| compound | space group | case | theory | remark | result |
|---|---|---|---|---|---|
| 4H-silicon carbide | #186 | O–S defect pair (O_C–S_C), 4H, charge state +1, S = 1/2, hh configuration on the C sublattice, approx. C1 symmetry | r2SCAN on HSE06 geometries | probably depends on the cell's size; sensitive to the k-mesh | total spin population on the C atoms 0.22 electrons; total spin population on the O atoms 0.03 electrons; total spin population on the S atoms 0.03 electrons; total spin population on the Si atoms 0.72 electrons |
| diamond (carbon) | - | substitutional Fe (Fe_C), -1 charge state, S = 1/2, near-C3v symmetry | r2SCAN on HSE06 geometries | - | total spin population on the C atoms 0.41 electrons; total spin population on the Fe atoms 0.59 electrons |